r²SCAN+rVV10 gives Zn(IO3)2 (space group P21/c) a change of the mean refractive index with pressure of 87.30 10⁻³ per GPa, a largest stress-optic coefficient of 68.72 per TPa, a largest acousto-optic figure of merit for longitudinal sound of 257.00 10⁻¹⁵ s³/kg and a largest Brillouin figure n⁷p²/ρv of 1706.1 10⁻⁹ m² s/kg.